When Al at the Σ9 (221)[1-10] symmetric tilt grain boundary in fcc Cu (substituting for Cu, 5.21 solute atoms per nm²) is calculated with PBEsol + Landauer transport (remark: the same calculation in r2SCAN missed its lab check on pure metals' clean boundaries; the solute hardly binds there; the solute's site lies off the boundary plane; may not be converged), the solute contribution to the specific grain boundary resistance is 0.058 fΩ m², the specific resistance is 0.304 fΩ m², the mean reflection coefficient for electrons is 25.8 % and the ballistic Landauer conductance per unit area is 0.8465 ×10¹⁵ S/m².
We ran PBEsol + Landauer transport on B at the Σ3 (112)[11̄0] symmetric tilt grain boundary (coherent twin) in bcc Mo (interstitial, 1.37 solute atoms per nm²) (remark: the same calculation in r2SCAN missed its lab check on pure metals' clean boundaries; may not be converged) and found that its solute contribution to the specific grain boundary resistance is -0.001 fΩ m², its specific resistance is 0.647 fΩ m², its mean reflection coefficient for electrons is 44.5 % and its ballistic Landauer conductance per unit area is 0.6885 ×10¹⁵ S/m².